Calculated properties

LaRhSn5 in P4/mmm, In substituting for Sn (11-fold site), 1 in 20; r2SCAN meta-GGA (remark: doubtful: the cells may differ in a second way, such as a distortion that only some of them made, so their differences needn't come from the stated change); a-axis length: 4.691 Å; lattice constant c: 7.910 Å; mean distance between the dopant and its 11 nearest neighbours: 3.205 Å; relative change in volume per atom: 0.329 %
orthorhombic La2Pd3ZnGe4 in C222, substitutional tin impurity at the germanium site (Sn_Ge) (site 2 of 3), 1-in-12 replacement; HSE06 hybrid DFT; electronic DOS in a window of about ±0.4 eV centered on the Fermi energy: 0.329 states/eV per atom
monoclinic Ag2HgGeS3Te in Cm, substitutional phosphorus impurity at the tellurium site (P_Te), 1-in-4 replacement; MACE-MPA-0 (machine-learned potential); substitution energy: 0.6 eV
BaScAuSe3 in P21/m, (010) surface, 10.2 Å film; HISS; conduction band minimum below the vacuum level: 3.5 eV
Zn3RuOs2F18 in P3; SevenNet-0 (machine-learned potential); Debye temperature derived from elastic moduli: 222.5 K
cubic Y4Bi3 in I-43d; GGA-PBEsol; electronic DOS in a window of about ±0.4 eV centered on the Fermi energy: 0.929 states/eV per atom
TiRh2Si in I4/mmm, (100) surface, 7.8 Å film; HSE12s+SOC; work function Φ: 4.2 eV
trigonal Y2CuAl3(11-20) surface in P3m1, 8.9 Å thick; r²SCAN+D3(BJ)-ATM; work function Φ: 3.9 eV